First-principles data

formula & case & functional & remark & result \\
\hline
adsorbate-free Ir(111) surface & ordered monolayer of the thiol C7H8S (R-SH → RS* + ½ H2, R = benzyl), 5.24 molecules per nm², 2 per cell & BEEF-vdW on rev-vdW-DF2 geometries & not checked against measurements; a thicker slab probably binds a little more strongly & reaction energy per molecule (from the uncoated surface and the gas, negative if favourable) -1.32 eV \\
bare rutile TiO2(110) & ordered monolayer of the sulfonic acid C10H5F17O3S (R-SO3H → RSO3* + H*, R = 1H,1H,2H,2H-perfluorodecyl, H* on a surface anion), 3.49 molecules per nm², 2 per cell & BEEF-vdW on rev-vdW-DF2 geometries & not checked against measurements; sensitive to the slab's thickness & reaction energy per molecule (from the uncoated surface and the gas, negative if favourable) -2.11 eV \\
clean GaN(10-10) & ordered monolayer of the phosphonic acid C18H39O3P (R-PO(OH)2 → RPO3H* + H*, R = octadecyl, H* on a surface anion), 3.04 molecules per nm², 1 per cell & r2SCAN+rVV10 on rev-vdW-DF2 geometries & not checked against measurements; protons moved, so the layer isn't quite the equation's product & reaction energy per molecule (from the uncoated surface and the gas, negative if favourable) -6.91 eV \\
adsorbate-free Ag(111) surface & ordered monolayer of the alcohol C12H26O (R-OH → RO* + ½ H2, R = dodecyl), 3.97 molecules per nm², 2 per cell & optB88-vdW on rev-vdW-DF2 geometries & not checked against measurements & reaction energy per molecule (from the uncoated surface and the gas, negative if favourable) -1.17 eV \\
clean RuAl(110) & ordered monolayer of the alkyne C6H10 (R-C≡CH → RCC* + ½ H2, R = butyl), 3.99 molecules per nm², 1 per cell & r2SCAN+rVV10 on rev-vdW-DF2 geometries & not checked against measurements; r2SCAN+rVV10's magnetism here may be an artefact & reaction energy per molecule (from the uncoated surface and the gas, negative if favourable) -2.74 eV; work function of the uncoated surface 4.81 eV \\